formula & symmetry & system & method & remark & surface energy [J/m²] \\
\hline
AlFeMnW (110) & F-43m & film 4.1 angstroms in thickness & MACE-MPA-0 (machine-learned potential) & - & 2.27 \\
Fe$_{2}$MnNi (11-20) & P3m1 & film 4.9 angstroms in thickness & PBEsol & doubtful & 3.03 \\
AsNb$_{3}$P$_{2}$ (010) & Fdd2 & film 7.1 angstroms in thickness & BEEF-vdW & doubtful: it includes the strain energy of another functional's geometry & 2.00 \\
CuNiSn$_{2}$ (11-20) & P-3m1 & film 8.0 angstroms in thickness & MACE-MPA-0 (machine-learned potential) & - & 0.89 \\
AlNNiSc (101) & P4/nmm & film 9.4 angstroms in thickness & HSE06 & doubtful: it includes the strain energy of another functional's geometry & 1.49 \\
ordered Sc$_{0.5}$In$_{0.5}$N (010) & Pmc2$_{1}$ & film 12.2 angstroms in thickness & HSE06 & - & 1.38 \\
InMnI3 & C2/m & (001) surface, 10.6 Å film & BEEF-vdW & not the ground state; doubtful: it includes the strain energy of another functional's geometry & 0.05 \\
LiO2 & Pa-3 & (001) surface, 4.8 Å film & HSE06 & doubtful: it includes the strain energy of another functional's geometry & -0.25 \\
Fr$_{4}$HfTe$_{4}$ (110) & I-42m & film 10.9 angstroms in thickness & MS0 & doubtful: it includes the strain energy of another functional's geometry & 0.18 \\
TaAu4 & I4/mmm & (110) surface, 6.2 Å film & HSE06 & doubtful: it includes the strain energy of another functional's geometry & 1.39 \\
Ta5Nb2Ni6 & R-3m & (10-11) surface, 12.5 Å film & PBEsol & - & 3.00 \\
Mg$_{5}$Zn$_{4}$ (100) & I4/mmm & film 8.7 angstroms in thickness & r2SCAN & - & 0.79 \\